r²SCAN+rVV10 predicts that chalcopyrite AgGaTe2(101) with a delafossite PtCoO2(01-12) overlayer (remark: this method failed a lab check: work of separation) has a work of separation of 0.98 J/m².